Calculated properties

PBEsol predicts that the band of the antisymmetric N-H stretch of weakly hydrogen-bonded NH2 bonded to Si (7 modes per cell) at the reacting site before the step N-H* + HfCl4 → N-HfCl3* + HCl on NH2-terminated α-cristobalite SiO2(101) (4.9 NH2/nm²) (cell covering 1.6 square nanometres) (remark: not checked against measurements; one of several forms of this termination; rough, from few k-points) has an infrared intensity (per cell, summed over both in-plane directions) of 250 km/mol.

PBEsol gives the band of the antisymmetric C-H stretch of CH3 bonded to Si (2 modes per cell) at the reacting site after the step SiH3CH3(g) → SiH2CH3* + H* (at the two atoms of one dimer (bare Si and bare Ge)) on clean Si(001)-2×1 (2.4 nm² cell) (remark: not checked against measurements; the product may have lower forms) an infrared intensity (per cell, field normal to the surface) of 0.9 km/mol.